Computed values

compound, symmetry, case, method, remark, result
Hf2Ti2AlN5, Imm2, -, GGA-PBEsol, -, density of states within about 0.2 eV of the Fermi energy 0.301 states/eV per atom
ScHf3, P63/mmc, -0.8% uniaxial strain along [0001], GGA-PBE, -, density of states within about 0.2 eV of the Fermi energy 0.726 states/eV per atom; strain energy 0.707 meV atom⁻¹; uniaxial stress σ (positive in tension) -1.269 GPa
monoclinic LaTi2AlO6, Cm, fixed LaTi2SbO6 cell, DFT-LDA, -, density of states within about 0.2 eV of the Fermi energy 0.248 states/eV per atom
rock-salt HfC, -, "biaxially strained by +2% in the (001) plane, cell otherwise fixed", PBE+SOC, -, density of states within about 0.2 eV of the Fermi energy 0.138 states/eV per atom
orthorhombic YbScSi2, Amm2, -, GGA-PBEsol, "doubtful: the average over energy may be far from the value at the Fermi level itself, and can even change the other way", density of states within about 0.2 eV of the Fermi energy 1.180 states/eV per atom; Fermi velocity averaged over the Fermi surface 1.881 10⁵ m/s
tetragonal Cu2PdH2, I4/mmm, fixed Li2PdH2 cell, GGA-PBEsol, -, density of states within about 0.2 eV of the Fermi energy 0.237 states/eV per atom; orientationally averaged unscreened plasma frequency 4.673 eV; basal-plane Drude plasma energy ħω_p 5.123 eV; free-carrier plasma energy in the c direction 3.608 eV; ρ_0λ averaged over transport directions 14.37 10⁻¹⁶ Ω m²; ab-plane ρ × λ 11.27 10⁻¹⁶ Ω m²
cubic LaTiO3, -, "(001) biaxial strain, ε = +2.4%", GGA-PBEsol, -, density of states within about 0.2 eV of the Fermi energy 0.399 states/eV per atom; ⟨σ_∥⟩ (tension positive) 7.935 GPa
hexagonal Ni6GaSn, P-6m2, -, GGA-PBE, doubtful, density of states within about 0.2 eV of the Fermi energy 0.836 states/eV per atom
tetragonal Ag2NiSn, P4/nmm, "(110) biaxial strain, ε = +3%", GGA-PBEsol, -, density of states within about 0.2 eV of the Fermi energy 0.505 states/eV per atom; ⟨σ_∥⟩ (tension positive) 3.820 GPa
Fe2PtCo, Cmmm, -, r²SCAN, -, density of states within about 0.2 eV of the Fermi energy 0.852 states/eV per atom; Fermi velocity averaged over the Fermi surface 3.313 10⁵ m/s; spin polarisation in the vicinity of the Fermi level -67.73 %; maximum local spin moment 2.961 μB
hexagonal NbMoS2Se2, P-6m2, "(0001) biaxial strain, ε = +3%", PBE+D3(BJ), -, density of states within about 0.2 eV of the Fermi energy 0.515 states/eV per atom; strain energy 23.39 meV atom⁻¹; ⟨σ_∥⟩ (tension positive) 6.280 GPa
ScSb, P63/mmc, -, AM05, doubtful, density of states within about 0.2 eV of the Fermi energy 0.108 states/eV per atom
monoclinic AgIn, C2/m, "(001) biaxial strain, ε = +1.5%", r²SCAN, -, density of states within about 0.2 eV of the Fermi energy 0.307 states/eV per atom; Fermi velocity averaged over the Fermi surface 12.31 10⁵ m/s; ⟨σ_∥⟩ (tension positive) 1.267 GPa
Zr2NbCN2, Pm, -, r²SCAN, -, density of states within about 0.2 eV of the Fermi energy 0.494 states/eV per atom
C49-TiSi2, -, "(001) biaxial strain, ε = +1.5%", GGA-PBEsol, "doubtful: the average over energy may be far from the value at the Fermi level itself, and can even change the other way", density of states within about 0.2 eV of the Fermi energy 0.273 states/eV per atom
trigonal PtZnGe2, P-3m1, -, GGA-PBEsol, -, density of states within about 0.2 eV of the Fermi energy 0.421 states/eV per atom; Fermi velocity averaged over the Fermi surface 7.511 10⁵ m/s